Calculated properties

Compound; Symmetry; Theory; Real part ε_1 of the complex permittivity for 633 nm light; Dielectric loss factor ε″ at 633 nm wavelength
MgRuGa2; Cmcm; r2SCAN meta-GGA; -3.3; 18
Al2Zn; Pnma; r2SCAN meta-GGA; -34; 45
Sn2Al2Au5; P-1; r2SCAN meta-GGA; -16; 21
GaPt2Zr2; C2/c; r2SCAN meta-GGA; -3.1; 20
ZnAu6Sb; C2/m; r2SCAN meta-GGA; -15; 18
Ga4ZnRh3La2; P-4m2; r2SCAN meta-GGA; -4.5; 18
AuIr2B2; I4/mmm; r2SCAN meta-GGA; 2.8; 29
AuIr2Y4; R-3m; r2SCAN meta-GGA; -0.28; 17
Sn3Rh4Sr2Ge; P-4m2; r2SCAN meta-GGA; -5.5; 11
Ag5Ba2Ge3; P-4m2; r2SCAN meta-GGA; -2.1; 23
FeCaSrBaO6; F-43m; r²SCAN+U; 6.1; 0.05
Pd6Sr2Sb; C2/m; r2SCAN meta-GGA; -4.0; 15